{"compound": "Al₇SnSe₆S₂", "space_group": "Cm", "system": "two widely spaced dopants", "method": "rev-vdW-DF2", "remark": "doubtful: it includes the strain energy of another functional's geometry", "pair interaction energy E_int (negative values indicate attraction) [eV]": -0.012}
{"compound": "β-Ga2O3", "space_group": "C2/m", "system": "N substituting for O (site 1 of 3), 1 in 18", "method": "DFT-PBE", "substitution energy [eV]": 4.3}
{"compound": "Au₉HgSn₂(100) surface", "space_group": "C2", "system": "13.2-Å-thick slab", "method": "DFT-PBE", "surface energy per unit area [J/m²]": 0.4}
{"compound": "hexagonal rhenium diboride", "method": "RPBE", "remark": "doubtful: it includes the strain energy of another functional's geometry", "ΔHf [eV per atom]": -0.4}